When WTa3Ca3N7Cl (Cm) (pair in the close arrangement) is calculated with DFT (PBEsol), the density of states within about 0.4 eV of the Fermi level is 0.346 states/eV per atom. When a (111) film of VPd3 (about 11 Å thick, with Pt for the outermost Pd) is calculated with hybrid DFT (HSE06) (remark: doubtful), the work function is 5.0 eV. We ran DFT (PBEsol) on Sc at the Cr position (Sc_Cr) in MnCrO4 (Cmcm) (substituted fraction x = 1/6) (remark: not the ground state; doubtful: the moment doesn't fit the electron count, so bands are partly filled on this k-mesh) and found that its net spin moment of the cell is 26.72 μB and its largest spin moment on one atom is 3.380 μB. When TaNb2TiC4 (P4/mmm) is calculated with hybrid DFT (HSE06), the formation energy is -0.8 eV/atom.